First-principles data

Task: estimate the SevenNet-0 (machine-learned potential) result for DyTi2Co2 (I4/mmm) (+1.5% uniaxial strain along [100], other dimensions held) (remark: doubtful: it relaxed to a cell whose proportions differ from the given one's by over 8%).
Answer: strain energy Es 1.883 meV per atom and axial stress under uniaxial loading (tensile positive) 2.384 GPa

Task: estimate the PET-OMat-S (machine-learned potential) result for Zn3S2Te (I-4m2) (-1% uniaxial strain along [001]).
Answer: strain energy Es 0.321 meV per atom and axial stress under uniaxial loading (tensile positive) -0.422 GPa

Q: What does PET-OMat-S (machine-learned potential) give for AlBNP (Pmc21) (+3% biaxial strain in the (001) plane)?
A: The strain energy Es is 19.64 meV per atom and the direction-averaged in-plane stress σip (positive for tension) is 8.335 GPa.

Task: estimate the SOGGA result for akimotoite (MgSiO3) (ε_[0001] = +1.5%, uniaxial).
Answer: strain energy Es 1.840 meV per atom and axial stress under uniaxial loading (tensile positive) 4.851 GPa

Q: What does GGA-PBEsol give for Li2AgBiBr6 (R3) ((0001) biaxial strain, ε∥ = +3%, ε⊥ = 0)?
A: The strain energy Es is 7.951 meV per atom and the direction-averaged in-plane stress σip (positive for tension) is 1.481 GPa.

Q: What does PET-OMat-S (machine-learned potential) give for wurtzite BP (ε_[11-20] = -1.6%, uniaxial)?
A: The strain energy Es is 3.610 meV per atom and the axial stress under uniaxial loading (tensile positive) is -6.126 GPa.

Task: estimate the r²SCAN result for Al (ε = -3.6% along [111], all other strain components zero) (remark: doubtful: the k-mesh, or the interpolation on it, may be too coarse).
Answer: strain energy Es 12.21 meV per atom and axial stress under uniaxial loading (tensile positive) -7.625 GPa

Q: What does GGA-PBEsol give for Cd3Zn3SeTe5 (P3m1) (+2% uniaxial strain along [0001])?
A: The strain energy Es is 2.664 meV per atom and the axial stress under uniaxial loading (tensile positive) is 1.436 GPa.

Q: What does GGA-PBEsol give for MgZnTe2 (I-42d) (ε_biax = +0.5% in the (110) plane)?
A: The strain energy Es is 0.331 meV per atom and the direction-averaged in-plane stress σip (positive for tension) is 0.347 GPa.

Task: estimate the PET-MAD-S 1.6 (machine-learned potential) result for Ra2ZrSnO6 (Fm-3m) (ε_biax = +2% in the (001) plane).
Answer: strain energy Es 10.67 meV per atom and direction-averaged in-plane stress σip (positive for tension) 5.489 GPa

Task: estimate the vdW-DF-cx result for InAl2N3 (Imm2) (ε_biax = +1% in the (010) plane).
Answer: strain energy Es 2.588 meV per atom and direction-averaged in-plane stress σip (positive for tension) 3.555 GPa

Task: estimate the optB88-vdW result for CsLiGeF6 (P312) (ε_biax = +1.5% in the (0001) plane).
Answer: strain energy Es 1.266 meV per atom and direction-averaged in-plane stress σip (positive for tension) 0.788 GPa

Task: estimate the SevenNet-0+D3(BJ) (machine-learned potential) result for Sn4SiGe3 (Cm) (+1% uniaxial strain along [001], other dimensions held).
Answer: strain energy Es 0.553 meV per atom and axial stress under uniaxial loading (tensile positive) 0.611 GPa

Task: estimate the r2SCAN+rVV10 result for Sn2Ge2SSe3 (Pm) (ε_biax = +3% in the (001) plane).
Answer: strain energy Es 10.38 meV per atom and direction-averaged in-plane stress σip (positive for tension) 2.079 GPa

Q: What does MACE-MPA-0 (machine-learned potential) give for Sr2OIBr (Ima2) (-0.75% biaxial strain in the (100) plane)?
A: The strain energy Es is 0.564 meV per atom and the direction-averaged in-plane stress σip (positive for tension) is -0.393 GPa.

Task: estimate the PET-MAD-S 1.6 (machine-learned potential) result for Ga2Al2AsSb3 (P3m1) ((11-20) biaxial strain, ε∥ = +2%, ε⊥ = 0).
Answer: strain energy Es 8.720 meV per atom and direction-averaged in-plane stress σip (positive for tension) 2.409 GPa